DFT results

Formula	Case	Functional	Remark	Transition-state energy (relative to the separated reactants) [eV]	Activation barrier (from the adsorbed state) [eV]	Shift of the transition-state energy by the inhibitor (inhibited less uninhibited surface, each at its best site) [eV]	Reaction energy (from the separated reactants to the separated products) [eV]
a-Si3N4 with an areal density of 4.3 per nm² for NH2 and 4.3 per nm² for NH	reaction N-H* + HfCpCl3 → N-Hf(C5H5)Cl2* + HCl (HfCpCl3 = trichloro(cyclopentadienyl)hafnium) at a full inhibitor layer of acetic acid (bound by AcOH + NH2* → C2H3O2* + NH3; 4.3 per nm²), surface cell area 1.16 nm²	optB88-vdW//r²SCAN+rVV10	not checked against measurements; its edge-sharing tetrahedra may be unusually reactive; one patch of a glass that a learned potential made; the slab has a lower form	0.68	1.72	1.33	0.34